{"formula": "triclinic Cs₂Zn₃Zr₂S₈", "sg": "P1̄", "xc": "r2SCAN", "theoretical density [g/cm^3]": 3.638, "average nearest-neighbour interatomic distance [Å]": 2.502, "lattice parameter a [Å]": 6.846, "cell length b [Å]": 7.336, "c lattice constant [Å]": 9.273, "average first-shell bond length around the Zn site [Å]": 2.353}
{"formula": "tetragonal Co₂RhAl₃", "sg": "P4/mmm", "xc": "r2SCAN", "theoretical density [g/cm^3]": 6.969, "average nearest-neighbour interatomic distance [Å]": 2.479, "lattice parameter a [Å]": 2.896, "c lattice constant [Å]": 8.575, "mean distance between the rhodium site and the 8 closest atoms [Å]": 2.560}
{"formula": "hexagonal AgCuCo₂O₄", "sg": "P6̄m2", "xc": "PBEsol", "theoretical density [g/cm^3]": 7.200, "average nearest-neighbour interatomic distance [Å]": 1.897, "lattice parameter a [Å]": 2.832, "c lattice constant [Å]": 11.73, "mean distance between the cobalt site and the 6 closest atoms [Å]": 1.894}
{"formula": "tetragonal Rb₂GaH₅", "sg": "I4mm", "xc": "PBEsol", "theoretical density [g/cm^3]": 2.923, "average nearest-neighbour interatomic distance [Å]": 1.974, "lattice parameter a [Å]": 6.053, "c lattice constant [Å]": 7.620, "mean distance between the gallium site and the 4 closest atoms [Å]": 1.701}
{"formula": "BaSn2Te3", "sg": "P-3m1", "xc": "r2SCAN", "theoretical density [g/cm^3]": 5.779, "average nearest-neighbour interatomic distance [Å]": 3.275, "lattice parameter a [Å]": 4.665, "c lattice constant [Å]": 11.55, "mean distance between the barium site and the 6 closest atoms [Å]": 3.467}
{"formula": "Ge2P3N", "sg": "P21", "xc": "PBEsol", "theoretical density [g/cm^3]": 4.350, "average nearest-neighbour interatomic distance [Å]": 1.950, "lattice parameter a [Å]": 5.355, "cell length b [Å]": 6.197, "c lattice constant [Å]": 5.802, "interaxial angle β in the conventional cell [degrees]": 90.59}
{"formula": "monoclinic Ge₆S₂SeTe₃", "sg": "C2/m", "xc": "r2SCAN", "theoretical density [g/cm^3]": 5.675, "average nearest-neighbour interatomic distance [Å]": 2.800, "lattice parameter a [Å]": 7.029, "cell length b [Å]": 12.17, "c lattice constant [Å]": 6.984, "interaxial angle β in the conventional cell [degrees]": 109.6}
{"formula": "CdZn4O5", "sg": "I4/mmm", "xc": "HSE06", "theoretical density [g/cm^3]": 7.152, "average nearest-neighbour interatomic distance [Å]": 2.090, "lattice parameter a [Å]": 3.118, "c lattice constant [Å]": 21.69, "mean distance between the cadmium site and the 6 closest atoms [Å]": 2.250}
{"formula": "trigonal Sr₂CaMg₆N₆", "sg": "P3̄1m", "xc": "r2SCAN", "theoretical density [g/cm^3]": 3.535, "average nearest-neighbour interatomic distance [Å]": 2.245, "lattice parameter a [Å]": 6.211, "c lattice constant [Å]": 6.259, "mean separation ⟨d⟩ between strontium and its 6 closest neighbors [Å]": 2.709, "mean separation ⟨d⟩ between calcium and its 6 closest neighbors [Å]": 2.688}
{"formula": "cubic CaHe₂HfF₆", "sg": "Fm3̄m", "xc": "r2SCAN", "theoretical density [g/cm^3]": 3.668, "average nearest-neighbour interatomic distance [Å]": 2.229, "lattice parameter a [Å]": 8.512, "mean distance between the hafnium site and the 6 closest atoms [Å]": 2.002}
{"formula": "monoclinic CuAgAl₁₀", "sg": "C2/m", "xc": "r2SCAN", "theoretical density [g/cm^3]": 3.909, "average nearest-neighbour interatomic distance [Å]": 2.743, "lattice parameter a [Å]": 27.37, "cell length b [Å]": 2.836, "c lattice constant [Å]": 4.903, "interaxial angle β in the conventional cell [degrees]": 99.96}
{"formula": "rhombohedral magnesium scandium selenide (MgSc₂Se₄)", "sg": "R3̄m", "xc": "r2SCAN+D3(BJ)", "theoretical density [g/cm^3]": 3.746, "average nearest-neighbour interatomic distance [Å]": 2.539, "lattice parameter a [Å]": 4.128, "c lattice constant [Å]": 38.75, "mean distance between the scandium site and the 4 closest atoms [Å]": 2.558}
{"formula": "tetragonal WNi₆Sn", "sg": "P4/mmm", "xc": "r2SCAN", "theoretical density [g/cm^3]": 11.21, "average nearest-neighbour interatomic distance [Å]": 2.522, "lattice parameter a [Å]": 3.639, "c lattice constant [Å]": 7.324, "mean distance between the tungsten site and the 12 closest atoms [Å]": 2.528}
{"formula": "orthorhombic V₂MoAl", "sg": "Ama2", "xc": "r2SCAN", "theoretical density [g/cm^3]": 6.594, "average nearest-neighbour interatomic distance [Å]": 2.453, "lattice parameter a [Å]": 4.870, "cell length b [Å]": 6.718, "c lattice constant [Å]": 6.922, "mean distance between the vanadium site and the 14 closest atoms [Å]": 2.811}
{"formula": "CaVZnF6", "sg": "P312", "xc": "HSE06", "theoretical density [g/cm^3]": 3.709, "average nearest-neighbour interatomic distance [Å]": 2.076, "lattice parameter a [Å]": 5.350, "c lattice constant [Å]": 4.883, "mean distance between the calcium site and the 6 closest atoms [Å]": 2.294}
{"formula": "triclinic Ta₄HfNb₃C₄", "sg": "P1", "xc": "PBEsol", "theoretical density [g/cm^3]": 12.21, "average nearest-neighbour interatomic distance [Å]": 2.179, "lattice parameter a [Å]": 5.848, "cell length b [Å]": 5.882, "c lattice constant [Å]": 6.224, "mean separation ⟨d⟩ between niobium and its 3 closest neighbors [Å]": 2.195}
{"formula": "rhombohedral ordered Al₀.₂₅Ga₀.₇₅Sb₀.₇₅P₀.₂₅", "sg": "R3m", "xc": "r2SCAN", "theoretical density [g/cm^3]": 4.931, "average nearest-neighbour interatomic distance [Å]": 2.513, "lattice parameter a [Å]": 8.442, "c lattice constant [Å]": 10.35, "mean separation ⟨d⟩ between gallium and its 4 closest neighbors [Å]": 2.587, "mean separation ⟨d⟩ between aluminum and its 4 closest neighbors [Å]": 2.592}
{"formula": "Hf3ZrTa4N4", "sg": "I4mm", "xc": "r2SCAN", "theoretical density [g/cm^3]": 13.72, "average nearest-neighbour interatomic distance [Å]": 2.151, "lattice parameter a [Å]": 4.688, "c lattice constant [Å]": 15.49, "mean separation ⟨d⟩ between zirconium and its 5 closest neighbors [Å]": 2.319, "mean separation ⟨d⟩ between hafnium and its 5 closest neighbors [Å]": 2.312}
{"formula": "Hf2GaB6", "sg": "P6/mmm", "xc": "r2SCAN", "theoretical density [g/cm^3]": 9.299, "average nearest-neighbour interatomic distance [Å]": 2.018, "lattice parameter a [Å]": 5.349, "c lattice constant [Å]": 3.543, "mean distance between the gallium site and the 12 closest atoms [Å]": 2.518}
{"formula": "tetragonal AuCu₂PSe₄", "sg": "I4̄2m", "xc": "r2SCAN", "theoretical density [g/cm^3]": 6.448, "average nearest-neighbour interatomic distance [Å]": 2.350, "lattice parameter a [Å]": 5.710, "c lattice constant [Å]": 10.60, "mean distance between the gold site and the 4 closest atoms [Å]": 2.607}
{"formula": "trigonal Ge₃S₄Te₂", "sg": "P3m1", "xc": "r2SCAN+rVV10", "theoretical density [g/cm^3]": 4.986, "average nearest-neighbour interatomic distance [Å]": 2.541, "lattice parameter a [Å]": 3.454, "c lattice constant [Å]": 19.38, "mean distance between the germanium site and the 6 closest atoms [Å]": 2.609}
{"formula": "hexagonal ordered Mo₀.₂₅W₀.₇₅Te₂", "sg": "P6̄m2", "xc": "r2SCAN+rVV10", "theoretical density [g/cm^3]": 8.159, "average nearest-neighbour interatomic distance [Å]": 2.721, "lattice parameter a [Å]": 7.073, "c lattice constant [Å]": 7.838, "mean separation ⟨d⟩ between molybdenum and its 6 closest neighbors [Å]": 2.720, "mean separation ⟨d⟩ between tungsten and its 6 closest neighbors [Å]": 2.721}
{"formula": "cubic Nb₆PtAu", "sg": "Pm3̄", "xc": "r2SCAN", "theoretical density [g/cm^3]": 11.27, "average nearest-neighbour interatomic distance [Å]": 2.640, "lattice parameter a [Å]": 5.191, "mean separation ⟨d⟩ between platinum and its 12 closest neighbors [Å]": 2.892, "mean separation ⟨d⟩ between gold and its 12 closest neighbors [Å]": 2.912}
{"formula": "hexagonal BeHg₂STe₂", "sg": "P6₃mc", "xc": "r2SCAN", "theoretical density [g/cm^3]": 6.943, "average nearest-neighbour interatomic distance [Å]": 2.477, "lattice parameter a [Å]": 4.250, "c lattice constant [Å]": 21.33, "mean distance between the mercury site and the 4 closest atoms [Å]": 2.724}
{"formula": "tetragonal ordered Sr₀.₅Ca₀.₅La₂CSn", "sg": "I4/mmm", "xc": "r2SCAN", "theoretical density [g/cm^3]": 5.567, "average nearest-neighbour interatomic distance [Å]": 2.803, "lattice parameter a [Å]": 7.365, "c lattice constant [Å]": 10.39, "mean separation ⟨d⟩ between calcium and its 2 closest neighbors [Å]": 2.528, "mean separation ⟨d⟩ between strontium and its 2 closest neighbors [Å]": 2.668}
{"formula": "trigonal Ga₄AlBSb₆", "sg": "P3m1", "xc": "r2SCAN", "theoretical density [g/cm^3]": 5.335, "average nearest-neighbour interatomic distance [Å]": 2.560, "lattice parameter a [Å]": 4.248, "c lattice constant [Å]": 20.86, "average first-shell bond length around the Sb site [Å]": 2.602}
{"formula": "Rb2Sb2STe3", "sg": "P1", "xc": "r2SCAN", "theoretical density [g/cm^3]": 4.167, "average nearest-neighbour interatomic distance [Å]": 2.838, "lattice parameter a [Å]": 6.643, "cell length b [Å]": 7.075, "c lattice constant [Å]": 7.614, "mean separation ⟨d⟩ between tellurium and its 2 closest neighbors [Å]": 2.949}
{"formula": "Ag3BiS4", "sg": "I-42m", "xc": "r2SCAN", "theoretical density [g/cm^3]": 5.500, "average nearest-neighbour interatomic distance [Å]": 2.524, "lattice parameter a [Å]": 5.843, "c lattice constant [Å]": 11.69, "mean distance between the bismuth site and the 4 closest atoms [Å]": 2.560}
{"formula": "rhombohedral ordered Hg₀.₂Cd₀.₈S₀.₄Te₀.₆", "sg": "R3m", "xc": "r2SCAN", "theoretical density [g/cm^3]": 5.850, "average nearest-neighbour interatomic distance [Å]": 2.664, "lattice parameter a [Å]": 4.447, "c lattice constant [Å]": 54.55, "mean distance between the cadmium site and the 4 closest atoms [Å]": 2.713}
{"formula": "ZnAgCu", "sg": "P3m1", "xc": "r2SCAN", "theoretical density [g/cm^3]": 9.142, "average nearest-neighbour interatomic distance [Å]": 2.602, "lattice parameter a [Å]": 2.771, "c lattice constant [Å]": 6.470, "mean distance between the zinc site and the 12 closest atoms [Å]": 2.719}
{"formula": "cubic ScPtAs", "sg": "F4̄3m", "xc": "r2SCAN", "theoretical density [g/cm^3]": 9.049, "average nearest-neighbour interatomic distance [Å]": 2.658, "lattice parameter a [Å]": 6.137, "mean distance between the arsenic site and the 4 closest atoms [Å]": 2.658}
{"formula": "tetragonal ordered HgSe₀.₂Te₀.₈", "sg": "I4̄", "xc": "r2SCAN", "theoretical density [g/cm^3]": 7.726, "average nearest-neighbour interatomic distance [Å]": 2.766, "lattice parameter a [Å]": 10.26, "c lattice constant [Å]": 6.500, "mean distance between the mercury site and the 4 closest atoms [Å]": 2.813}